r2SCAN + SOC gives holes in MgTe (R3m) a thermoelectric power (TEP) at 600 K with doping of 1e+18 per cubic centimetre of 644 μV K⁻¹, a thermoelectric power (TEP) at 600 K with doping of 1e+19 per cubic centimetre of 446 μV K⁻¹, a thermoelectric power (TEP) at 600 K with doping of 1e+20 per cubic centimetre of 252 μV K⁻¹ and a thermoelectric power (TEP) at 600 K with doping of 1e+21 per cubic centimetre of 88 μV K⁻¹.